First-principles data

* half-Heusler SnInLi(331) surface: r2SCAN+rVV10 surface energy 0.68 J m-2
* Ga₂O₃(110) surface in Cc, monoclinic: DFT (r2SCAN) (remark: may be polar) surface energy 1.03 J m-2
* AgCs₃O(211) surface in Pm3̄m, cubic: DFT (r2SCAN) surface energy 0.13 J m-2
* MnMo₃(100) surface in P4/mmm, tetragonal: DFT (r2SCAN) surface energy 2.86 J m-2